DFT results

1. γ-manganese tetraphosphide: r2SCAN meta-GGA slope of E$_{g}$(T) at room temperature -0.32 meV/K, zero-point renormalization of the band gap -102 meV, E$_{g}$(300 K) − E$_{g}$(static lattice) -152 meV, ΔE$_{g}$ (0 K → 300 K) -50 meV, mean ε$_{∞}$ 16.90
2. YAB (YAB): r2SCAN meta-GGA thermal-expansion term (dE_g/dT)_TE at room temperature -0.03 meV/K, zero-point lattice expansion (ZPLE) contribution to the band gap ZPR -30 meV, thermal expansion contribution to the band gap renormalization at room temperature (including zero-point expansion) -32 meV
3. YScO3 (space group Pnma): r2SCAN meta-GGA slope of E$_{g}$(T) at room temperature -0.79 meV/K, zero-point renormalization of the band gap -596 meV, E$_{g}$(300 K) − E$_{g}$(static lattice) -723 meV, ΔE$_{g}$ (0 K → 300 K) -127 meV, mean ε$_{∞}$ 4.30
4. wollastonite (calcium metasilicate) (space group P$\bar{1}$, No. 2): r2SCAN meta-GGA slope of E$_{g}$(T) at room temperature -1.04 meV/K, zero-point renormalization of the band gap -751 meV, E$_{g}$(300 K) − E$_{g}$(static lattice) -920 meV, ΔE$_{g}$ (0 K → 300 K) -169 meV, mean ε$_{∞}$ 2.70
5. Hf$_{2}$TiO$_{6}$ (space group P4$_{2}$/mnm, No. 136): r2SCAN meta-GGA electron-phonon contribution to the band gap temperature coefficient at room temperature (fixed lattice) -0.31 meV/K, band gap ZPR at fixed lattice parameters -586 meV, vibrational correction to the static bandgap at room temperature without lattice expansion -623 meV
6. Sr6TiO8 (space group Fm-3m): r2SCAN meta-GGA electron-phonon contribution to the band gap temperature coefficient at room temperature (fixed lattice) -0.88 meV/K, band gap ZPR at fixed lattice parameters -578 meV, vibrational correction to the static bandgap at room temperature without lattice expansion -697 meV
7. β-silicon nitride: r2SCAN meta-GGA electron-phonon contribution to the band gap temperature coefficient at room temperature (fixed lattice) -0.29 meV/K, band gap ZPR at fixed lattice parameters -401 meV, vibrational correction to the static bandgap at room temperature without lattice expansion -439 meV
8. polar orthorhombic hafnium oxide (space group Pca2$_{1}$, No. 29): r2SCAN meta-GGA slope of E$_{g}$(T) at room temperature -0.74 meV/K, zero-point renormalization of the band gap -525 meV, E$_{g}$(300 K) − E$_{g}$(static lattice) -642 meV, ΔE$_{g}$ (0 K → 300 K) -117 meV, mean ε$_{∞}$ 4.70; vs expt.: HfO2 (phase not stated): electronic permittivity = 4 (refractive index squared)
9. cubic zinc selenide: r2SCAN meta-GGA electron-phonon contribution to the band gap temperature coefficient at room temperature (fixed lattice) -0.36 meV/K, band gap ZPR at fixed lattice parameters -60 meV, vibrational correction to the static bandgap at room temperature without lattice expansion -140 meV
10. rock-salt ScN (space group Fm-3m): r2SCAN meta-GGA electron-phonon contribution to the band gap temperature coefficient at room temperature (fixed lattice) 0.20 meV/K, band gap ZPR at fixed lattice parameters -31 meV, vibrational correction to the static bandgap at room temperature without lattice expansion 4 meV
11. γ-calcium orthogermanate: r2SCAN meta-GGA slope of E$_{g}$(T) at room temperature -0.92 meV/K, zero-point renormalization of the band gap -596 meV, E$_{g}$(300 K) − E$_{g}$(static lattice) -741 meV, ΔE$_{g}$ (0 K → 300 K) -145 meV, mean ε$_{∞}$ 3.00
12. Ca$_{2}$HfO$_{4}$ (space group Pbam, No. 55): r2SCAN meta-GGA slope of E$_{g}$(T) at room temperature -0.76 meV/K, zero-point renormalization of the band gap -520 meV, E$_{g}$(300 K) − E$_{g}$(static lattice) -636 meV, ΔE$_{g}$ (0 K → 300 K) -116 meV, mean ε$_{∞}$ 3.70
13. Ca2SeS (space group R-3m): r2SCAN meta-GGA thermal-expansion term (dE_g/dT)_TE at room temperature 0.11 meV/K, zero-point lattice expansion (ZPLE) contribution to the band gap ZPR 16 meV, thermal expansion contribution to the band gap renormalization at room temperature (including zero-point expansion) 38 meV
14. Ba3TeSe2 (space group Immm): r2SCAN meta-GGA electron-phonon contribution to the band gap temperature coefficient at room temperature (fixed lattice) -0.44 meV/K, band gap ZPR at fixed lattice parameters -98 meV, vibrational correction to the static bandgap at room temperature without lattice expansion -193 meV
15. Zn2SeS (space group P3m1): r2SCAN meta-GGA thermal-expansion term (dE_g/dT)_TE at room temperature -0.08 meV/K, zero-point lattice expansion (ZPLE) contribution to the band gap ZPR -19 meV, thermal expansion contribution to the band gap renormalization at room temperature (including zero-point expansion) -32 meV
16. In7AlP8 (space group F-43m): r2SCAN meta-GGA electron-phonon contribution to the band gap temperature coefficient at room temperature (fixed lattice) -0.29 meV/K, band gap ZPR at fixed lattice parameters -54 meV, vibrational correction to the static bandgap at room temperature without lattice expansion -117 meV
17. MgHf$_{2}$O$_{5}$ (space group Cmcm, No. 63): r2SCAN meta-GGA electron-phonon contribution to the band gap temperature coefficient at room temperature (fixed lattice) -0.88 meV/K, band gap ZPR at fixed lattice parameters -516 meV, vibrational correction to the static bandgap at room temperature without lattice expansion -662 meV
18. Ag$_{2}$CdZn$_{3}$Ga$_{2}$S$_{8}$ (space group P1, No. 1): r2SCAN meta-GGA electron-phonon contribution to the band gap temperature coefficient at room temperature (fixed lattice) -0.35 meV/K, band gap ZPR at fixed lattice parameters -98 meV, vibrational correction to the static bandgap at room temperature without lattice expansion -163 meV
19. RuTe2 (space group Pa-3): r2SCAN meta-GGA slope of E$_{g}$(T) at room temperature -0.31 meV/K, zero-point renormalization of the band gap -50 meV, E$_{g}$(300 K) − E$_{g}$(static lattice) -112 meV, ΔE$_{g}$ (0 K → 300 K) -62 meV, mean ε$_{∞}$ 17.80
20. BiRuS (space group P2$_{1}$/c, No. 14): r2SCAN meta-GGA slope of E$_{g}$(T) at room temperature -0.27 meV/K, zero-point renormalization of the band gap -53 meV, E$_{g}$(300 K) − E$_{g}$(static lattice) -104 meV, ΔE$_{g}$ (0 K → 300 K) -51 meV, mean ε$_{∞}$ 25.40
21. NaHg$_{2}$O$_{2}$I (space group P6$_{2}$22, No. 180): r2SCAN meta-GGA electron-phonon contribution to the band gap temperature coefficient at room temperature (fixed lattice) -0.66 meV/K, band gap ZPR at fixed lattice parameters -161 meV, vibrational correction to the static bandgap at room temperature without lattice expansion -309 meV
22. ScAl$_{3}$N$_{4}$ (space group Cm, No. 8): r2SCAN meta-GGA slope of E$_{g}$(T) at room temperature -0.75 meV/K, zero-point renormalization of the band gap -501 meV, E$_{g}$(300 K) − E$_{g}$(static lattice) -620 meV, ΔE$_{g}$ (0 K → 300 K) -119 meV, mean ε$_{∞}$ 4.80
23. BaGa$_{2}$Se$_{4}$ (space group Cccm, No. 66): r2SCAN meta-GGA slope of E$_{g}$(T) at room temperature -0.48 meV/K, zero-point renormalization of the band gap -97 meV, E$_{g}$(300 K) − E$_{g}$(static lattice) -197 meV, ΔE$_{g}$ (0 K → 300 K) -100 meV, mean ε$_{∞}$ 5.50
24. Sr$_{2}$BN$_{2}$F (space group Pnma, No. 62): r2SCAN meta-GGA electron-phonon contribution to the band gap temperature coefficient at room temperature (fixed lattice) -0.83 meV/K, band gap ZPR at fixed lattice parameters -377 meV, vibrational correction to the static bandgap at room temperature without lattice expansion -516 meV